ZnSe (space group F-43m) doped with 3.4×10²⁰ cm⁻³ Na occupying 1.56% of the Zn sublattice, neutral dopants in a periodic supercell, undoped r2SCAN lattice parameters, without SOC; LAK on r²SCAN geometries (remark: the same calculation in HSE06 missed its lab check); rise of the absorption edge (undoped host with as many holes in rigid bands) 0.178 eV; optical effective mass (undoped host with as many holes in rigid bands) 0.702 m_e; unscreened plasma energy (undoped host with as many holes in rigid bands) 0.821 eV
MoSi₂ in No. 139, Mn in solid solution, rich limits from the elemental reference phases or the onset of spontaneous vacancy formation, neglecting secondary compound phases; PBEsol on r²SCAN geometries (remark: not checked against measurements; may not be converged with the cell's size; this route is in doubt); equilibrium activation energy of diffusion as an interstitial, from its most stable site (Mo-rich) 5.74 eV; equilibrium activation energy of diffusion as an interstitial, from its most stable site (Si-rich) 7.54 eV
Al₂SiO₅ on (0001) GaN, N atom (bonded to 1 Si at 1.79 Å and 3 Ga at 1.98 to 2.03 Å; bonded to the added Si; 1.5 Å into the GaN from the interface at the Ga face (0001) of GaN) at a Ga dangling bond (backed by three N) with Si in place of the Ga (charge +1; spin moment 1 μB; 1.0 Å into the GaN from the interface at the Ga face (0001) of GaN) in a stack; PBEsol ΔSCF on HSE06 geometries (remark: atoms' shifts narrowly missed their lab check; one small model of the interface; the mean of any spin-split line); core-level N 1s binding-energy shift (relative to the same atom without the defect) 1.04 eV
amorphous indium gallium oxide with an atomic In:Ga ratio of 2:1, O atom (bonded to 1 In and 2 Ga; 3.13 Å from the defect) at interstitial H (charge -1; as H on metal; nearest metals In at 1.9 Å, In at 2.3 Å, Ga at 3.0 Å, Ga at 3.1 Å and In at 3.2 Å); DFT-r2SCAN (remark: such values missed their lab check; a learned potential made the glass; usually not the lowest form at this charge); quadrupole coupling C_Q of ¹⁷O 5.24 MHz; field-gradient asymmetry η 0.69
gaseous LaH(tBu)2, name: bis(tert-butyl)hydridolanthanum; binary-encounter-Bethe (BEB) theory on Hartree-Fock orbitals with an ωB97M-V threshold (remark: not checked against measurements); peak total electron-impact ionization cross section 28.4 Å²; electron energy at the peak of the ionization cross section 70 eV
gas-phase dissociative ionization e⁻ + NbF4(NEtMe) → NbF3(NEtMe) + F⁺ + 2 e⁻; r²SCAN-D4//ωB97X-D3(BJ) (remark: not checked against measurements); thermochemical threshold energy at 0 K 23.01 eV
zinc-blende AlP in F-43m, Ru on Al's site, charge +1, no free-carrier scattering, 1e20 defects/cm³; HSE06 (partly with r²SCAN force constants) + T-matrix and Boltzmann transport (remark: the same calculation in r2SCAN missed its lab check on dopants that give free carriers; the defect's scattering is probably a little low); mean phonon-defect scattering rate from the force-constant change alone (1 THz) 0.0044 ns⁻¹; mean phonon-defect scattering rate from the force-constant change alone (1.5 THz) 0.031 ns⁻¹; mean phonon-defect scattering rate from the force-constant change alone (2 THz) 0.19 ns⁻¹; mean phonon-defect scattering rate from the force-constant change alone (3 THz) 4.0 ns⁻¹; mean phonon-defect scattering rate from the force-constant change alone (4 THz) 17 ns⁻¹; mean phonon-defect scattering rate from the force-constant change alone (6 THz) 25 ns⁻¹
Mo-site-doped 2H-MoTe₂ (P63/mmc) with an atomic ratio Ta/(Mo + Ta) of 4.17% (5.4×10²⁰ cm⁻³), layered bulk, periodic dopants (q = 0), undoped r2SCAN+rVV10 cell, w/o SOC; LAK on r²SCAN+rVV10 geometries (remark: not checked against measurements); Fermi level below the valence band edge (undoped host with as many holes in rigid bands) 0.121 eV; density of states at the Fermi level (undoped host with as many holes in rigid bands) 8.2e+21 per eV per cm³
Si–N bond cleavage in the silicon nitride cluster model SiH(OH)₂-NHSiH₃ by F⁻ with NH₄⁺ in aqueous solution, 3 additional explicit water molecules, 1 M preassociated etchant, associative pathway; ωB97M-V/SMD//B3LYP-D4 (remark: this method missed its lab check); electronic energy of the reactant complex relative to the separated reactants -53.8 kJ/mol; electronic energy of the first transition state relative to the separated reactants (Si-F forms) -35.8 kJ/mol; electronic energy of the first intermediate relative to the separated reactants (adduct) -50.0 kJ/mol; electronic energy of the second transition state relative to the separated reactants (H transfer) -8.8 kJ/mol; electronic energy of the second intermediate relative to the separated reactants (adduct) -51.1 kJ/mol; electronic energy of the third transition state relative to the separated reactants (Si-N breaks and H transfer) -38.7 kJ/mol
atomic Si adsorbed on Si-terminated Mo3Si(110) precovered with 17.7 F per nm², 1.35 nm² cell; RPBE//rev-vdW-DF2 (remark: the same calculation in rev-vdW-DF2 missed its lab check on clean surfaces; the surface itself rearranges; the layer rearranges into a higher form than its reference, and a lower one may exist; an adsorbed state may be short-lived); formation energy (against SiH4(g) and H2(g)) 2.71 eV; change in adsorption energy from the clean surface (positive if weaker) 3.00 eV
gaseous Rh(allyl)2, name: bis(allyl)rhodium; binary-encounter-Bethe (BEB) theory on G0W0 levels//ωB97X-D3(BJ) (remark: not checked against measurements); peak total electron-impact ionization cross section 24.3 Å²; electron energy at the peak of the ionization cross section 70 eV
substitutional Rh at the Ir site 0.6 Å below the Si-terminated IrSi(011) surface, axis convention b < a < c; rev-vdW-DF2 (remark: this method missed its lab check on pure metals); substitution energy (Rh taken from solid Rh, Ir returned to solid Ir) -0.37 eV; segregation energy (from the like site 3.5 Å deep, negative if this site is favored) 0.00 eV
gas-phase dissociative ionization e⁻ + Al(NEtMe)2 → Al(NEtMe) + NEtMe⁺ (rearranged) + 2 e⁻; CCSD(T)//ωB97X-D3(BJ) (remark: not checked against measurements); thermochemical threshold energy at 0 K 7.25 eV
Ni_i in amorphous LaAlO₃, net charge 0, mean of per-cell minimum-energy sites; DFT-r2SCAN (remark: a learned potential made the glass); Bader charge of Ni 0.05 e; net spin moment 0.0 μB
AlRh in No. 221, Au diffusing by the vacancy mechanism, Al-site substitutional–vacancy pair, vacancy also on the Al site; RPBE on r²SCAN geometries (remark: the same calculation in r2SCAN missed its lab check); activation energy of diffusion at a fixed vacancy concentration 2.44 eV
hydroxylated hexagonal La₂O₃(0001) (10.0 OH/nm²), surface O atom (bonded to H and 2 La, and to Al of the adsorbate; 0.2 Å above the adsorbate-free surface's top heavy atom) beside the adsorbed product of the step O-AlCl2* + H2O → O-AlCl(OH)* + HCl (earlier: AlCl3 monomer binds at O-H and loses Cl as HCl), surface concentration Γ = 0.83 nm⁻²; r²SCAN ΔSCF on r²SCAN+rVV10 geometries (remark: its lab check passed, but had no case like this; one of several forms of this termination; the surface is metastable, as it has a lower form; the substrate's O line converged slowly; the product may have lower forms; a little less sure, as it converged slowly); core-level O 1s binding-energy shift (relative to the substrate's own line) 3.68 eV; final-state (screening) part of the O 1s shift (relative to the substrate's own line) 1.74 eV
amorphous In-Ga oxide (In:Ga = 1:2), O atom (bonded to 3 In at 2.05 to 2.09 Å), defect-free, quenched sample 8; r²SCAN with semicore states (remark: such values missed their lab check; a learned potential made the glass); quadrupole coupling C_Q of ¹⁷O 5.30 MHz
monoclinic HfO2 in P21/c, C on O's site next to Sc on Hf's site, charge +1, spin 1, on the O site with 3 Hf at a mean 2.08 Å, about C1 symmetry, nucleus: O with 3 Hf at 2.05 to 2.12 Å, 2.74 Å from the atom with the most spin; DD-PBE0 on HSE06 geometries (remark: the ground state is unsure); isotropic ¹⁷O hyperfine coupling a -7.63 MHz; axial ¹⁷O hyperfine coupling b (A∥ = a + 2b) -3.90 MHz; net spin on the atom (in its Voronoi cell) 0.051 electrons
bare TiN(100) surface, ordered monolayer of the sulfonic acid C4H10O3S (R-SO3H → RSO3* + ½ H2, R = butyl); rev-vdW-DF2 (remark: this kind of calculation missed its lab check); packing density with the lowest energy per molecule (out of 3.2, 3.74 and 4.48) 3.20 molecules/nm²
cuprite (Cu₂O), Cl substitutional on O complexed with a N substitutional on O (ClO–NO), lowest formation energy configuration for each q; DD-r²SCAN (remark: the supercell may bias an open shell's anisotropy; not checked against measurements); lowest principal value of the elastic dipole (positive if it expands the crystal) (charge +1, Fermi level at the valence band top) 8.9 eV; middle principal value of the elastic dipole (positive if it expands the crystal) (charge +1, Fermi level at the valence band top) 9.4 eV; highest principal value of the elastic dipole (positive if it expands the crystal) (charge +1, Fermi level at the valence band top) 11.3 eV
Mn monomer at an A step (square microfacet) on Mg(0001); transition-state theory on r²SCAN+rVV10 (remark: this method missed its lab check on barriers; the adatom is metastable, as it's lower once it enters or rearranges the surface; only a scale, as the barrier is under 3 kT); rate per path of hopping on the terrace (25 °C) 8.9e+11 s⁻¹; rate per path of hopping on the terrace (100 °C) 9.6e+11 s⁻¹; rate per path of hopping on the terrace (250 °C) 1e+12 s⁻¹; rate per path of hopping on the terrace (400 °C) 1.1e+12 s⁻¹
amorphous mixed oxide of indium, gallium and zinc in the atomic proportions 2:3:1, Ga atom (bonded to 4 O; 2.50 Å from the defect) at interstitial H (charge -1; as H on metal; nearest metals Ga at 1.6 Å, Ga at 2.3 Å, Ga at 2.5 Å, Ga at 2.7 Å and Ga at 3.0 Å); DFT-r2SCAN (remark: such values missed their lab check; a learned potential made the glass; usually not the lowest form at this charge); quadrupole coupling C_Q of ⁷¹Ga 19.8 MHz; field-gradient asymmetry η 0.75
amorphous gallium zinc oxide with an atomic Ga:Zn ratio of 1:1, O atom (bonded to 2 Ga and 1 Zn at 1.83 to 1.94 Å), defect-free quenched configuration #5; r²SCAN with semicore states (remark: such values missed their lab check; a learned potential made the glass); quadrupole coupling C_Q of ¹⁷O 5.37 MHz
layered hexagonal phase of GaN containing lithium at 16.7% and tantalum at 16.7% of the cation sites, constrained to stay flat, zero stress, one Ga₃₂Li₈Ta₈N₄₈ special quasirandom structure (SQS); HSE06 on r²SCAN+rVV10 geometries (remark: not checked against measurements); energy relative to the wurtzite phase 168.1 meV per formula unit